(0001)-oriented NbFe6Ge6 surface [P6/mmm], terminated by a half-occupied layer of Ge over Ge by r2SCAN → vacuum work function 5.10 eV
Ti2InN [P63/mmc], (0001) surface, ending in In over Ti by r2SCAN → vacuum work function 3.90 eV
(101)-oriented Lu2BiO2 surface [I4/mmm], terminated by a half-occupied layer of Bi over O by r2SCAN → vacuum work function 4.08 eV
(001)-oriented AgCuPSe4 surface [I-4], terminated by a half-occupied layer of AgCu over 2 Se by r2SCAN+rVV10 → vacuum work function 5.66 eV